Calculations on the reaction O-H* + AlMe2(OiPr) → O-AlMe(OiPr)* + CH4 (AlMe2(OiPr) = isopropoxodimethylaluminium) on a-SiO2 with a surface OH coverage of 4.1 per nm² (simulation cell cross-section 1.45 nm²) with rev-vdW-DF2//r2SCAN+rVV10 (remark: r2SCAN+rVV10 missed its lab check on barriers; one patch of a glass that a learned potential made; the adsorbed and transition states count from slightly different forms of the surface; the slab has a lower form) yield a ΔE‡ (from the adsorbed state) of 0.60 eV.

With ωB97M-V//r2SCAN+rVV10 with a CCSD(T) cluster correction, we obtain for the reaction Cl* + H* → HCl(g) (recombinative desorption; both atoms leave one Ge atom) with both atoms from the first of two neighbouring top atoms that aren't dimerised (GeH-Cl and GeH-H) on otherwise H-passivated Si(001)-2×1 surface (periodic surface cell, 2.36 nm²) (remark: r2SCAN+rVV10 missed its lab check on barriers) a ΔE‡ of 2.16 eV and a reverse barrier from the adsorbed products of 0.76 eV.